Computed values

According to PBEsol, triclinic Cu4Al4Te3SeS4 (space group P1) has a ΔE_mix vs. P-4 CuAlSeS and P-4 CuAlTeS of 3.878 meV/atom.